Simulation summary

Within DFT-PBEsol, Na3Cu3P2 (space group R-3m) is found to have a static dielectric constant κ of 22. CuO3V (space group R3c) was studied in DFT-r2SCAN, where its static dielectric constant κ equals 29.